## scandium carbide (Sc3C) (No. 193), in the unit cell of Sc3O
r2SCAN results
density of states within about 0.2 eV of the Fermi level: 1.304 states/eV per atom

## ordered BeZn1.5Cd0.5Se0.5S1.5Te (No. 1)
HSE06 results
energy of formation: -0.8 eV per atom

## ordered K0.25Na0.25Li0.5BeP (No. 12)
r2SCAN results
lattice constant a: 18.11 Å
lattice constant b: 3.667 Å
lattice constant c: 6.361 Å
density: 1.979 g/cm³
mean distance to the nearest neighbour: 2.396 Å
β of the conventional cell: 110.5 °

## ordered Mg0.5Hg0.5S (No. 156)
r2SCAN results
volume: 24 Å³ per atom

## Au4AgIn intermetallic (No. 12), uniaxial strain ε = +0.8% along [001]
HSE06 results
volume: 18 Å³ per atom

## Ba3GaO (Pm-3m)
r2SCAN+D4 results
volume: 32 Å³ per atom

## TiWRu2 intermetallic (No. 63)
HSE06 results
density of states within about 0.2 eV of the Fermi level: 0.618 states/eV per atom

## Mn5S4Se (Cm), on the lattice of Cd5S4Se
r2SCAN results
net moment: 2.5 μB per atom

## SnCdSeTe (No. 31), in the unit cell of SnGeSeTe
LDA results
lowest optical phonon at the zone centre (negative if imaginary): 25.45 cm⁻¹

## ordered Zn0.125Hg0.875S0.125Se0.875 (No. 156)
r2SCAN+SOC results
energy of formation: -0.3 eV per atom

## CuSnPTe (R3m)
r2SCAN results
density of states within about 0.2 eV of the Fermi level: 0.209 states/eV per atom
mean Fermi velocity: 4.075 10⁵ m/s

## LaNi2PO (No. 63)
PBEsol results
calculated band gap: 0.0 eV